DFT results

compound & theory & remark & electron mean free path at 295 K, as ρλ over the phonon-limited resistivity [nm] & current-weighted electron mean free path at 295 K [nm] \\
\hline
half-Heusler MgPtSb & r²SCAN+SOC + Boltzmann transport & the same calculation in r2SCAN missed its lab check & 10.4 & 11.0 \\